First-principles data

Ni_n cluster (n = 3) adsorbed on a 1T-phase HfS2 monolayer, lowest in energy among the flat-lying isomers by r2SCAN+rVV10 -> shortest Ni-Ni distance within the cluster 2.44 Å, shortest distance to a surface S atom 2.13 Å, net Bader charge on the cluster 0.54 e, net Hirshfeld spin moment on the cluster 0.0 μB, adhesion energy against the free cluster frozen in this shape (positive if bound) 8.12 eV
Os (P63/mmc), O–vacancy complex, O coordinated by 3 Os, vacancy formation energy included, O referenced to gas-phase O2 by RPBE on rescaled r2SCAN geometries (remark: not checked against measurements) -> solution energy (without zero-point energy) 2.57 eV, solution energy (with zero-point energy from r2SCAN) 2.62 eV
Be–Os pair (neutral atoms, isolated), most stable electronic state found, E = 0 for the dissociated atoms by scalar-relativistic ωB97M-V (remark: not checked against measurements) -> interaction energy (0.15 Å apart) 8885.5 eV, interaction energy (0.2 Å apart) 4894.2 eV, interaction energy (0.25 Å apart) 2980.5 eV, interaction energy (0.3 Å apart) 1950.3 eV, interaction energy (0.35 Å apart) 1329.4 eV, interaction energy (0.4 Å apart) 928.4 eV
amorphous SiO2 with 4.1 OH groups/nm², Si atom (in ClH2OSi; bonded to H, O and Cl, and to O of the surface) of the adsorbed product of the step O-SiHCl2* + H2O → O-SiHCl(OH)* + HCl (earlier: SiHCl3 binds at O-H and loses Cl as HCl), adsorbed at a surface density of 0.69 × 10¹⁴ per cm² by r2SCAN on r2SCAN+rVV10 geometries (remark: one small patch, and a learned potential made the glass; the surface is metastable, as it has a lower form; the product may have lower forms) -> Bader charge of Si (ground state) 3.01 e, Bader charge of Si (with the core hole, counting its charge) 2.76 e, adsorbate's gain of Bader electrons with the core hole (which overstates the charge transfer) 0.24